Within r2SCAN meta-GGA, Pt2Ta(110) [I4/mmm, #139] (film thickness 4.8 Å) is found to have a γ_surf of 1.89 J m⁻².
IrNdP(110) [I41md, #109] (film thickness 4.3 Å) was studied in MACE-MPA-0 (machine-learned potential), where its γ_surf equals 1.24 J m⁻².
Within DFT (PBEsol), Cu2MgCaP2(11-20) [P-3m1, #164] (film thickness 3.9 Å) is found to have a γ_surf of 1.05 J m⁻².
Within PET-OMAD-S+D3(BJ) (machine-learned potential), ZnCd3S3Te(11-20) [P3m1, #156] (film thickness 6.2 Å) is found to have a γ_surf of 0.49 J m⁻².
Zn4CdS4Se(100) [I-4m2, #119] (film thickness 5.8 Å) was studied in DFT (PBEsol), where its γ_surf equals 0.51 J m⁻².
Within r2SCAN-L, In4SbSe3(100) [I4/mmm, #139] (film thickness 11.8 Å) (remark: doubtful: it includes the strain energy of another functional's geometry) is found to have a γ_surf of 0.24 J m⁻².
The (11-20) surface of LaAuZnAs2 [P3m1] (8.6 Å film) was studied in vdW-DF2 (remark: doubtful: it includes the strain energy of another functional's geometry), where its γ_surf equals 0.57 J m⁻².
The (11-20) surface of AlNbC2 [R-3m] (4.7 Å film) was studied in DFT (PBEsol), where its γ_surf equals 3.06 J m⁻².
Within SevenNet-l3i5 (machine-learned potential), Ir3Fe2(0001) [R-3m, #166] (film thickness 10.6 Å) is found to have a γ_surf of 2.17 J m⁻².
Within DFT (PBEsol), LaMg5Ba4(110) [P4/mmm, #123] (film thickness 5.9 Å) is found to have a γ_surf of 0.51 J m⁻².
The (10-10) surface of InGeO3 [P-31m] (4.6 Å film) was studied in DFT (PBEsol), where its γ_surf equals 1.01 J m⁻².
CoNb2Si2(100) [C2/m, #12] (film thickness 8.4 Å) was studied in vdW-DF3-opt1 (remark: doubtful: it includes the strain energy of another functional's geometry), where its γ_surf equals 2.77 J m⁻².
Within HSEsol, the (11-20) surface of Hg2Zn2SeTe3 [P3m1] (6.6 Å film) (remark: doubtful: it includes the strain energy of another functional's geometry) is found to have a γ_surf of 0.23 J m⁻².
Within r2SCAN+rVV10, Al4Ni2HfY(010) [Amm2, #38] (film thickness 8.1 Å) is found to have a γ_surf of 2.10 J m⁻².
The (101) surface of Ti4RuPd [P4/mmm] (8.7 Å film) was studied in DFT (PBEsol), where its γ_surf equals 2.42 J m⁻².
Within PET-MAD-S 1.6 (machine-learned potential), InHf2B2(110) [Cmmm, #65] (film thickness 9.1 Å) is found to have a γ_surf of 2.27 J m⁻².
CuY3O(100) [Cmcm, #63] (film thickness 3.6 Å) was studied in DFT (PBEsol), where its γ_surf equals 1.07 J m⁻².
Within PET-OMat-S (machine-learned potential), VZr2C(11-20) [P63/mmc, #194] (film thickness 4.8 Å) is found to have a γ_surf of 1.75 J m⁻².
RbBrF6(11-20) [R-3m, #166] (film thickness 11.7 Å) was studied in DFT (PBEsol), where its γ_surf equals 0.06 J m⁻².
Within N12, NiPtO2(11-20) [R-3m, #166] (film thickness 8.5 Å) (remark: not the ground state; doubtful: it includes the strain energy of another functional's geometry) is found to have a γ_surf of 1.13 J m⁻².
Ni13V2(001) [P-1, #2] (film thickness 12.3 Å) was studied in MEAM (force field), where its γ_surf equals 2.20 J m⁻².
Within DFT (PBEsol), PdNaKS2(010) [Cmc21, #36] (film thickness 11.0 Å) is found to have a γ_surf of 0.53 J m⁻².
Within HSE06 hybrid DFT, SnAu2Mg4(0001) [R-3m, #166] (film thickness 7.7 Å) (remark: doubtful: it includes the strain energy of another functional's geometry) is found to have a γ_surf of 0.75 J m⁻².
Within HSE06 hybrid DFT, NiCa2(010) [Pnma, #62] (film thickness 3.9 Å) (remark: doubtful: it includes the strain energy of another functional's geometry) is found to have a γ_surf of 0.69 J m⁻².
Within DFT (PBEsol), BiYO4(010) [C2/c, #15] (film thickness 16.6 Å) is found to have a γ_surf of 1.41 J m⁻².
AgYLaMg(110) [P4mm, #99] (film thickness 10.6 Å) was studied in SevenNet-0 (machine-learned potential), where its γ_surf equals 0.59 J m⁻².
Within r2SCAN meta-GGA, Y2SSe2(010) [Immm, #71] (film thickness 11.2 Å) is found to have a γ_surf of 0.46 J m⁻².
Within DFT (PBEsol), Zn5VHf6(010) [Cmmm, #65] (film thickness 20.8 Å) is found to have a γ_surf of 1.80 J m⁻².
AuSr2(001) [Pnnm, #58] (film thickness 9.0 Å) was studied in r2SCAN+SOC, where its γ_surf equals 0.55 J m⁻².
Within r2SCAN+rVV10, NiMgO3(0001) [R-3, #148] (film thickness 18.0 Å) is found to have a γ_surf of 1.20 J m⁻².
The (100) surface of ScPd5Ag2 [I4/mmm] (9.9 Å film) was studied in r2SCAN+D3(BJ), where its γ_surf equals 1.97 J m⁻².
Within DFT (PBEsol), orthorhombic NiGe(110) [Pnma, #62] (film thickness 5.8 Å) is found to have a γ_surf of 1.76 J m⁻².